Calculated properties

formula; case; method; relative contribution of acoustic modes to the resistivity of holes, to the nearest 5% [%]; HSE06 valence-band density-of-states mass [m0]
chalcopyrite BeGeAs₂; carriers: holes; PBEsol, with HSE06's band energies; 15; 0.41